DFT results

Crystal, Case, Method, Remark, Result
"β-Si3N4(0001) surface bearing 6.0 NH2 and 6.0 NH per nm², with adsorbed SiBr4", "molecular adsorbate, areal density 0.67 nm⁻²", rev-vdW-DF2//r2SCAN+rVV10, not checked against measurements, adsorption energy (negative if bound) -0.37 eV
"Zr(NMe2)4 adsorbed on W(110), with half a layer of O in threefold hollows (2×1)", "molecular adsorbate, areal density 0.88 nm⁻²", rev-vdW-DF2, "not checked against measurements; partly dissociated, with a bond stretched by over 18%", adsorption energy (negative if bound) -2.58 eV
"Hf(OMe)4 adsorbed on diamond(100)-(2×1), with one H on each dimer atom", "molecular adsorbate, areal density 0.99 nm⁻²", ωB97M-V//r2SCAN+rVV10, "not checked against measurements; counts from the monomer, though the vapour can be largely dimers", adsorption energy (negative if bound) -0.65 eV
C2H2 adsorbed on α-quartz SiO2(0001) with 9.7 × 10¹⁴ geminal silanols per cm², "molecular adsorbate, areal density 0.70 nm⁻²", ωB97M-V//r2SCAN+rVV10, the same calculation in r2SCAN+rVV10 missed its lab check, adsorption energy (negative if bound) -0.25 eV
"adsorbed MoF5 on tetragonal MoSi2(112) (Si termination, Si precoverage 16.9 nm⁻²)", periodic surface cell of 1.24 square nanometres, r2SCAN+rVV10//rev-vdW-DF2, the same calculation in rev-vdW-DF2 missed its lab check on clean surfaces; the surface itself rearranges; the layer rearranges into a lower form than its reference; an adsorbed state may be short-lived; a ligand has nearly left the adsorbed molecule; the layer has a lower arrangement that the search missed, adsorption energy (negative if bound) -2.06 eV; change in adsorption energy from the clean surface (positive if weaker) 1.35 eV
"Hf(NMe2)4 adsorbed on Si0.5Ge0.5(100)-(2×1), with one H on each dimer atom", "molecular adsorbate, areal density 0.82 nm⁻²", r2SCAN+rVV10, not checked against measurements; one random arrangement of the alloy, adsorption energy (negative if bound) -0.69 eV
SiH3N(C(CH3)(NCH(CH3)2))(CH(CH3)2) adsorbate on CoSi2(111) with silicon termination, -, RPBE//rev-vdW-DF2, the same calculation in rev-vdW-DF2 missed its lab check, "adsorption energy (negative if bound) 0.90 eV; formation energy (against CH4(g), NH3(g), SiH4(g) and H2(g)) 9.21 eV"
"AlMe2(OiPr) adsorbed on hydroxylated anatase TiO2(001), with 4.7 terminal OH per nm²", "coverage 0.78 per nm², intact", RPBE-D3//r2SCAN+rVV10, "not checked against measurements; the real surface's reconstruction is left out; counts from the monomer, though the vapour can be largely dimers", adsorption energy (negative if bound) -1.95 eV
"SiH2(NEt2)2 adsorbed on fluorinated monoclinic HfO2(-111), with 18.3 F per nm²", "molecular adsorbate, areal density 0.57 nm⁻²", HSE06-D3//r2SCAN+rVV10, "not checked against measurements; the surface is metastable, as it has a lower form; a bond of the surface opens", adsorption energy (negative if bound) -1.41 eV
"HfF4 adsorbed on OH-terminated 4H-SiC(0001), with one OH on each top Si atom", "molecular adsorbate, areal density 1.02 nm⁻²", r2SCAN+rVV10, not checked against measurements; an idealized termination, adsorption energy (negative if bound) -1.87 eV
butanal adsorbed on bare Mo(110), "molecular adsorbate, areal density 0.89 nm⁻²", vdW-DF2, the same calculation in r2SCAN+rVV10 missed its lab check, adsorption energy (negative if bound) -1.44 eV
"atomic O adsorbed on hydroxylated wurtzite ZnO(0001), with 5.6 bridging OH per nm²", coverage of 0.92 nm⁻², RPBE-D3//r2SCAN+rVV10, not checked against measurements; the slab has an unscreened polarization field; a bond of the surface opens, adsorption energy (negative if bound) -2.47 eV; adsorption energy (against half a free O2 molecule) 0.43 eV
"bis(N,N'-diisopropylacetamidinato)manganese adsorbed on bare Cu(111)", "molecular adsorbate, areal density 0.67 nm⁻²", rev-vdW-DF2, "the same calculation in r2SCAN+rVV10 missed its lab check; partly dissociated, with a bond stretched by over 18%", adsorption energy (negative if bound) -1.40 eV
"HF adsorbed on bare tetragonal W2N(001), of the β-Mo2N type", "coverage 0.68 per nm², intact", RPBE, "the same calculation in r2SCAN+rVV10 missed its lab check; the surface is metastable, as it has a lower form; at best metastable, as a reacted form is lower in r2SCAN+rVV10", adsorption energy (negative if bound) -0.21 eV
NH3 on clean NiO(100), "molecular adsorbate, areal density 0.73 nm⁻²", rev-vdW-DF2//r2SCAN+rVV10, not checked against measurements; no Hubbard U, adsorption energy (negative if bound) -0.99 eV
"CF3COOH adsorbed on fluorinated α-Al2O3(0001), with 15.3 bridging F per nm²", "coverage 0.73 per nm², intact", ωB97M-V//r2SCAN+rVV10, not checked against measurements, adsorption energy (negative if bound) -0.35 eV
pyrrole adsorbed on bare Ir(111), "molecular adsorbate, areal density 0.98 nm⁻²", vdW-DF2, the same calculation in r2SCAN+rVV10 missed its lab check, adsorption energy (negative if bound) -0.38 eV
Cl* on Ru(0001) with 6.9 pre-adsorbed Cl* per nm², periodic surface cell of 1.02 square nanometres, r2SCAN+rVV10//rev-vdW-DF2, the same calculation in rev-vdW-DF2 missed its lab check on clean surfaces, adsorption energy (negative if bound) -2.99 eV; change in adsorption energy from the clean surface (positive if weaker) 1.21 eV
"SiH3(NMe2) adsorbed on Ge(100)-(2×1), with one OH and one H on each dimer, and every OH on the same side of the row", "molecular adsorbate, areal density 0.78 nm⁻²", HSE06-D3//r2SCAN+rVV10, "not checked against measurements; at best metastable, as a reacted form is lower in r2SCAN+rVV10", adsorption energy (negative if bound) -0.65 eV
cyclo[C(CH2CH3)CH2CH2CH2CH] adsorbed on Ni/Si-terminated NiSi(010) (axes b < a < c), -, RPBE//rev-vdW-DF2, the same calculation in rev-vdW-DF2 missed its lab check, adsorption energy (negative if bound) -0.39 eV; formation energy (against CH4(g) and H2(g)) 6.41 eV
"tBuNH2 adsorbed on bare Si(100), with buckled dimers (p(2×2))", "molecular adsorbate, areal density 0.85 nm⁻²", r2SCAN+rVV10, this method missed its lab check, adsorption energy (negative if bound) -1.91 eV
RhCp(CO)2 adsorbed on Si-terminated MnP-type RhSi(011) (axes b < a < c), -, RPBE//rev-vdW-DF2, "the same calculation in rev-vdW-DF2 missed its lab check; some starts fell apart, so it may be short-lived", "adsorption energy (negative if bound) -0.45 eV; formation energy (against Rh(s), CH4(g), H2O(g) and H2(g)) 10.13 eV"
TiCl4 adsorbed on Al-terminated γ-TiAl(110), -, r2SCAN+rVV10//rev-vdW-DF2, the same calculation in rev-vdW-DF2 missed its lab check; the slab's lower magnetic state isn't used, "adsorption energy (negative if bound) -2.63 eV; formation energy (against Ti(s), HCl(g) and H2(g)) -7.67 eV"
atomic I adsorbed on Co/Si-terminated CoSi(100) precovered with 7.7 O per nm², 1.17 nm² cell, r2SCAN+rVV10//rev-vdW-DF2, the same calculation in rev-vdW-DF2 missed its lab check on clean surfaces; the surface itself rearranges; the energy of spin polarization is rev-vdW-DF2's; the layer rearranges into a lower form than its reference; the layer has a lower arrangement that the search missed; the slab's lower magnetic state isn't used, adsorption energy (negative if bound) -2.95 eV; change in adsorption energy from the clean surface (positive if weaker) -0.16 eV
Rh(acac)(CO)2 adsorbed on Rh(111) precovered with 5.1 O per nm², "1.57 nm² cell, acac: acetylacetonate", optB88-vdW//rev-vdW-DF2, the same calculation in rev-vdW-DF2 missed its lab check on clean surfaces, adsorption energy (negative if bound) -2.63 eV; change in adsorption energy from the clean surface (positive if weaker) 0.64 eV
CH3F(ads) on NiSi2(111) with Si termination, -, optB88-vdW//rev-vdW-DF2, the same calculation in rev-vdW-DF2 missed its lab check, "adsorption energy (negative if bound) -0.21 eV; formation energy (against CH4(g), HF(g) and H2(g)) 0.86 eV"
TiCl4 adsorbed on bare TaC(100), "coverage 0.78 per nm², intact", r2SCAN+rVV10, this method missed its lab check, adsorption energy (negative if bound) -4.72 eV
SiCl4 adsorbed on bare InP(110), "coverage 0.68 per nm², intact", rev-vdW-DF2//r2SCAN+rVV10, "the same calculation in r2SCAN+rVV10 missed its lab check; at best metastable, as a reacted form is lower in r2SCAN+rVV10", adsorption energy (negative if bound) -0.44 eV
HfCp(NMe2)3 adsorbed on bare β-Ga2O3(010), "molecular adsorbate, areal density 0.73 nm⁻²", r2SCAN+rVV10, "not checked against measurements; partly dissociated, with a bond stretched by over 18%; the surface is metastable, as it has a lower form; a bond of the surface opens", adsorption energy (negative if bound) -4.16 eV
"H2S adsorbed on fluorinated bixbyite Y2O3(111), with 9.3 F per nm²", "coverage 0.52 per nm², intact", RPBE-D3//r2SCAN+rVV10, "not checked against measurements; one of several forms of this termination; at best metastable, as a reacted form is lower in r2SCAN+rVV10", adsorption energy (negative if bound) -0.39 eV
Ti(CH3)2Cp2 adsorbed on Si-terminated C54-TiSi2(111), -, RPBE//rev-vdW-DF2, the same calculation in rev-vdW-DF2 missed its lab check, "adsorption energy (negative if bound) 0.37 eV; formation energy (against Ti(s), CH4(g) and H2(g)) 13.69 eV"
CHF3 on AlN(0001) where each top Al atom carries either NH2 (three in four) or NH3 (one in four), "molecular adsorbate, areal density 1.00 nm⁻²", ωB97M-V//r2SCAN+rVV10, not checked against measurements; the slab has an unscreened polarization field, adsorption energy (negative if bound) -0.27 eV